compound & space group & functional & atomic volume [Å³ per atom] \\
\hline
Ga₃NiY₄ & Imm2, no. 44 & r2SCAN meta-GGA & 23 \\